Simulation summary

* wurtzite AlN doped with 33.3% In on the cation sites, (0001) film, +3% epitaxial strain, one Al₃₂In₁₆N₄₈ SQS supercell, single-domain state: DFT-LDA (remark: the same calculation in r2SCAN+rVV10 missed its lab check) effective piezoelectric coefficient d33,f of a clamped film along the film normal 7.38 pm/V
* amorphous SiO₂ with 4.1×10¹⁴ OH/cm², reaction O-H* + HfCpCl3 → O-Hf(C5H5)Cl2* + HCl (HfCpCl3 = trichloro(cyclopentadienyl)hafnium), 1.45 nm² of surface per supercell: ωB97M-V//r2SCAN+rVV10 (remark: not checked against measurements; one patch of a glass that a learned potential made; the slab has a lower form) ΔE_rxn (separated reactants → adsorbed products) -0.82 eV, reaction energy between isolated reactants and isolated products -0.48 eV, by-product desorption energy 0.34 eV
* the gas-phase reaction SbHCl2 → SbCl2 + H: ωB97M-V//PBE0-D3(BJ) bond dissociation enthalpy, ΔH_298 255.2 kJ/mol, ΔG_r at 298 K and 1 bar 222 kJ/mol, ΔG_r at 500 K and 1 bar 199 kJ/mol, ΔG_r at 700 K and 1 bar 176 kJ/mol
* pristine RuAl(110), recoil ejection of Al from the surface, kick along the outward normal to the Al atom, which has 6 Al-Ru and 4 Al-Al bonds to the surface and lies 0.01 Å below the highest atom, 1.00 nm² cell at 0 K, one trajectory after a recoil of 7.821 eV: r2SCAN molecular dynamics force pulling the Al atom back toward the surface at 67.28 fs 0.98 eV/Å, force pulling the Al atom back toward the surface at 80.96 fs 0.76 eV/Å, force pulling the Al atom back toward the surface at 100.01 fs 0.54 eV/Å
* gas-phase protolysis Ru(C2H5)Cp(CO)2 + HI → RuCpI(CO)2 + C2H6: PW6B95-D3(BJ)//ωB97X-D3(BJ) (remark: the same calculation in ωB97M-V missed its lab check on activation energies) activation enthalpy at 298 K relative to the separated reactants on the singlet surface 59.0 kJ/mol
* cubic boron phosphide, C-for-B substitution (C_B), +1 charge state, 1 × 10²⁰ defects per cm³, excluding phonon scattering by free carriers: HSE06 (partly with r2SCAN force constants) + T-matrix and Boltzmann transport (remark: the same calculation in r2SCAN missed its lab check on dopants that give free carriers) average phonon-defect relaxation rate 1/τ at 1.5 THz, mass mismatch only 5e-05 ns⁻¹, average phonon-defect relaxation rate 1/τ at 2 THz, mass mismatch only 0.00016 ns⁻¹, average phonon-defect relaxation rate 1/τ at 3 THz, mass mismatch only 0.00086 ns⁻¹, average phonon-defect relaxation rate 1/τ at 4 THz, mass mismatch only 0.0029 ns⁻¹, average phonon-defect relaxation rate 1/τ at 6 THz, mass mismatch only 0.022 ns⁻¹, average phonon-defect relaxation rate 1/τ at 8 THz, mass mismatch only 0.096 ns⁻¹
* w-aluminum nitride, Ti-for-Al substitution (Ti_Al), charge +1, atom: Al with 4 N at 1.88 to 1.92 Å, 3.1 Å from the defect: r2SCAN meta-GGA ground-state q_Bader(Al) 2.40 e, Bader charge difference Δq of Al (defective minus pristine crystal) 0.00 e
* gas-phase oxidative addition of SiH₄ to Ir(Me-amd)(CO) to give IrH(Me-amd)(SiH₃)(CO), Me-amd: N,N'-dimethylacetamidinate: ωB97X-D3(BJ) ΔS_r(T = 298 K, P = 1 bar) -150.4 J/(mol K), reaction zero-point energy change ΔE_ZPE 8.6 kJ/mol
* amorphous InGaZnO4 of low density (5.24 g/cm³), O atom (neighbours Ga at 1.87 Å (which has 4 O), Zn at 1.90 Å (4 O), Zn at 1.91 Å (4 O)), defect-free, quenched sample 4, 1 eV broadening, energy scale calibrated to ZnO's measured peak: r2SCAN with a full core hole (remark: not checked against measurements; a learned potential made the glass) σ_peak (O K-edge absorption, 1st of 3 peaks) 1.03 Mb, peak absorption cross section at the oxygen K edge (2nd peak out of 3) 0.95 Mb, O K-edge XANES peak cross-section (peak 3 of 3) 0.48 Mb
* otherwise clean Si(001)-(2×1) surface, band of the bend of SiH bonded to Ge and two Si (the higher in wavenumber of 2 such; one mode per cell) at the reacting site before the step H* + Cl* → HCl(g) (at the two atoms of one dimer (Si-H and Ge-Cl)), computational cell 2.4 nm² in area: r2SCAN+rVV10 harmonic frequency 623 cm^-1, harmonic frequency with H replaced by D 458 cm^-1
* surface reaction CH₂C(O)CHC(CH)O_ads → CH₂C(O)CHCO_ads + CH_ads over Rh(111): optB88-vdW//rev-vdW-DF2 (remark: not checked against measurements) surface reaction energy ΔE, each adsorbate in its own cell -0.59 eV
* amorphous gallium-zinc oxide (1:1 Ga:Zn), O atom (bonded to 1 Ga and 3 Zn; 2.66 Å from the defect) at interstitial H (charge -1; as H on metal; nearest metals Zn at 1.6 Å, Ga at 2.6 Å, Zn at 2.6 Å, Zn at 3.0 Å and Ga at 3.1 Å): HSE06 on r2SCAN geometries (remark: such values missed their lab check; a learned potential made the glass; usually not the lowest form at this charge) NQCC C_Q for ¹⁷O 1.99 MHz